Within RPBE at r2SCAN's lattice, Al on Si's site next to interstitial C in 4H-SiC in P63mc (4H polytype, charge +1, Cs symmetry) is found to have a C–C bond length at the defect of 1.265 Å.

A C atom (in C10H8Ru; bonded to 2 C and Ru, and to Ir of the surface; one of 2 alike) of reacted RuCp2 (split into C10H8Ru (on Ir) and 2 × H (on Ir)) on bare (111)-oriented iridium surface (adsorbate coverage of 0.98 per nm²) was studied in r2SCAN+rVV10 (remark: other products may be lower), where its length of the C–C bond equals 1.45 Å, its C–Ru bond length equals 2.27 Å, its d(C–Ir_surf) equals 1.98 Å and its vertical distance above the highest heavy atom of the adsorbate-free surface equals 2.0 Å.

Within RPBE at r2SCAN's lattice, the C<sub>Al</sub>–C<sub>Al</sub> pair in α-Al<sub>2</sub>O<sub>3</sub> (charge state -4, C1 symmetry) is found to have a C–C bond length at the defect of 1.306 Å.

Within HSE06 at r2SCAN's lattice, the C<sub>O</sub>–C<sub>O</sub> pair in monoclinic HfO<sub>2</sub> (q = -2, at one 4-coordinate O site and one 3-coordinate O site, point group C1) is found to have a C–C bond length at the defect of 1.550 Å.

Within HSE06 at r2SCAN's lattice, C on O's site next to C on O's site in beta-Ga2O3 in C2/m (charge +2, at a 3-fold site of O, C1 symmetry) is found to have a C–C bond length at the defect of 1.242 Å.

Within HSE06 at r2SCAN's lattice, the C<sub>N</sub>–C<sub>N</sub> pair in sinoite (Si<sub>2</sub>N<sub>2</sub>O) (charge state +2, C1 symmetry) (remark: the structure may be metastable in r2SCAN) is found to have a C–C bond length at the defect of 1.411 Å.

Within PBEsol at r2SCAN's lattice, C on O's site next to C on O's site in monoclinic ZrO2 in P21/c (charge -2, at a 4-fold site of O and a 3-fold site of O, C1 symmetry) is found to have a C–C bond length at the defect of 1.506 Å.